With r2SCAN meta-GGA, we obtain for B_Ge-Li_i in diamond-cubic Ge (at the experimental lattice parameters, charge state 0, C_3v symmetry) (remark: may depend on the cell's size and k-points) a Li-B bond distance at the defect site of 2.311 Å, a mean separation of the defect's boron atom from 4 neighbouring germanium atoms of 2.190 Å and a total magnetic moment (spin contribution) of 0 μ_B.